{"compound": "amorphous In-Zn oxide (In:Zn = 2:1)", "system": "O atom (bonded to 2 In and 3 Zn; 3.08 Å from the defect) at an O vacancy with one H 4.4 Å away (charge -1; as H on metal; the missing O was bonded to 2 In and 2 Zn; the metals nearest to the vacant site are In at 1.8 Å, In at 2.0 Å, Zn at 2.2 Å, Zn at 3.2 Å and In at 3.5 Å)", "method": "r²SCAN", "remark": "not checked against measurements; a learned potential made the glass; the structure isn't a minimum in HSE06; it may ionize in a larger cell; metals trap two of the electrons, and in HSE06 such forms are almost never as stable as charge +1; without the cell's charged background, about 0.2 eV higher per unit of positive charge; with the core hole its sign may differ", "initial-state O 1s core-level shift (CLS) from the mean O binding energy in the defect-free film [eV]": -0.07, "initial-state O 1s core-level binding energy shift relative to the same atom in the defect-free structure [eV]": 0.04}
{"compound": "boundary diffusion of the substitutional-Ag/Al-site-vacancy pair along the Σ3 (112) symmetric tilt boundary with [1-10] tilt axis in CsCl-type IrAl", "method": "RPBE", "remark": "not checked against measurements", "segregation energy referenced to the identical defect in bulk IrAl (negative values favor segregation) [eV]": -0.31}
{"compound": "hexagonal gallium nitride", "system": "Mn dopant on a Ga site paired with a S dopant on a N site (Mn_Ga–S_N), charge +1, spin 2, about Cs symmetry, nucleus: Ga with 4 N at 1.94 to 1.96 Å, 3.29 Å from the atom with the most spin, mean of 2 alike", "method": "r2SCAN on HSE06 geometries", "remark": "the isotropic part lacks core polarization; in a test radical the isotropic part was over 25% off the all-electron value", "⁶⁹Ga isotropic hyperfine coupling [MHz]": 21.5, "⁶⁹Ga anisotropic hyperfine parameter b (A∥ = a + 2b) [MHz]": 1.04}
{"compound": "second transition state in the aqueous cleavage of the Si-C bond of Si(OH)3-C2H5 (a cluster model of a low-k film, as made or after a plasma) by HF2⁻", "system": "3 further explicit waters, etchant at 1 mol/L, associative path; at this point: Si-C breaks and H transfer", "method": "ωB97M-V/SMD//B3LYP-D4", "Wiberg bond index of the Si–C bond to the leaving group": 0.43, "IAO-derived charge of the silicon center [e]": 1.86, "leaving-carbon IAO charge [e]": -0.71}